First-principles data

[sX-LDA] tetragonal PtMo2W (P4_2/mmc, No. 131): density of states within about 0.2 eV of the Fermi level = 0.694 states/eV per atom
[LDA] rhombohedral ZrCaP2 (R-3m, No. 166): density of states within about 0.2 eV of the Fermi level = 0.164 states/eV per atom, mean Fermi velocity = 6.277 10⁵ m/s
[HSE12] orthorhombic CuAuCaSr (Amm2, No. 38): density of states within about 0.2 eV of the Fermi level = 0.425 states/eV per atom, mean Fermi velocity = 6.092 10⁵ m/s
[r2SCAN] Ge7C (Amm2), +1.6% biaxial strain in the (001) plane, other dimensions held: density of states within about 0.2 eV of the Fermi level = 0.104 states/eV per atom, energy relative to the unstrained cell = 5.867 meV/atom, mean in-plane stress, positive in tension = 2.831 GPa